{"compound": "Ga2GeO5", "space_group": "Pnnm", "experimental value": "density = 4.98 g/cm³", "method": "DFT (r2SCAN)", "density [g/cm³]": 4.94, "energy above competing phases [meV/atom]": 14, "cohesive energy [eV/atom]": 4.94}
{"compound": "As2SO6", "space_group": "P2_12_12", "method": "r2SCAN+rVV10", "density [g/cm³]": 3.68, "energy above competing phases [meV/atom]": -28, "cohesive energy [eV/atom]": 4.25}
{"compound": "Si3TeS2", "space_group": "P3m1", "method": "rev-vdW-DF2", "net magnetic moment [μB per atom]": 0.00}
{"compound": "Zn2MnPd2O8", "space_group": "C2/m", "method": "r2SCAN+U", "computed band gap [eV]": 1.30}
{"compound": "NiAs-type PtSn", "space_group": "P63/mmc", "system": "neutral Pt vacancy, Pt-rich", "method": "DFT (PBEsol)", "formation energy [eV]": 1.39}
{"compound": "stibnite-type Bi2S3", "experimental value": "band gap = 1.3 eV (298 K)", "method": "DD-RSH-CAM with spin-orbit coupling", "computed band gap [eV]": 1.48}
{"compound": "TaFe2B2", "space_group": "I4/mmm", "system": "(213) surface", "method": "DFT (r2SCAN)", "work function [eV]": 4.65}
{"compound": "zircon-type HfSiO4", "system": "(100)-oriented surface", "method": "DFT (r2SCAN)", "ionization potential [eV]": 7.79}
{"compound": "Al8Hf24N15", "space_group": "P3m1", "system": "no spin", "method": "DFT (r2SCAN)", "volume [Å³ per atom]": 14.6}
{"compound": "Ba2ZnSe3", "space_group": "Pnma", "method": "DFT (r2SCAN)", "volume [Å³ per atom]": 30.1}
{"compound": "HfIr3", "space_group": "Pm-3m", "method": "DFT (r2SCAN)", "net magnetic moment [μB per atom]": 0.00}
{"compound": "TbAg8Al4", "space_group": "I4/mmm", "method": "DFT (r2SCAN)", "formation energy [eV per atom]": -0.21}
{"compound": "InGaTeSe", "space_group": "P-6m2", "method": "hybrid DFT (HSE06)", "computed least direct gap [eV]": 1.08, "computed band gap with spin-orbit coupling [eV]": 0.96}
{"compound": "Sc3Ni4Si4", "space_group": "Immm", "method": "DFT (r2SCAN)", "formation energy [eV per atom]": -0.86}
{"compound": "Pd3Se8", "space_group": "R-3", "method": "DFT (r2SCAN)", "volume [Å³ per atom]": 21.5}
{"compound": "CaNiAl4", "space_group": "Pmma", "method": "DFT (r2SCAN)", "volume [Å³ per atom]": 17.4}
{"compound": "Cu9In11Se20", "space_group": "I-4", "system": "(132)-oriented surface", "method": "DFT (r2SCAN)", "remark": "may be polar", "surface energy [J/m²]": 0.38}
{"compound": "Ba2V3O9", "space_group": "P21", "method": "hybrid DFT (HSE06)", "computed least direct gap [eV]": 3.32, "density [g/cm³]": 4.49, "energy above competing phases [meV/atom]": -2}
{"compound": "AlTiN2", "space_group": "P4/mmm", "experimental value": "Ti0.5Al0.5N (alloy): Young's modulus = 450 GPa (film, approximate, sputtered coating, residual stress -1.5 GPa)", "method": "DFT (r2SCAN)", "shear modulus [GPa]": 203, "Young's modulus [GPa]": 490}
{"compound": "Sc5Zr3N8", "space_group": "R-3m", "method": "DFT (r2SCAN)", "volume [Å³ per atom]": 11.6}
{"compound": "Ba3Nb2O7", "space_group": "I4/mmm", "method": "hybrid DFT (HSE06)", "volume [Å³ per atom]": 14.9}
{"compound": "Y2PS", "space_group": "R-3m", "method": "DFT (r2SCAN)", "bulk modulus [GPa]": 92}
{"compound": "Mn11Pd21", "space_group": "P4/mmm", "system": "(111)-oriented surface", "method": "DFT (r2SCAN)", "remark": "on the MnPd3 side of (111), S next to Mn, H to Pd", "barrier to splitting adsorbed H2S in r2SCAN [eV]": 0.06, "transition-state energy for splitting H2S in r2SCAN [eV]": -0.498}
{"compound": "Sc2Pt3Si2", "space_group": "Pbam", "system": "(010)-oriented surface", "method": "DFT (r2SCAN)", "work function [eV]": 3.68}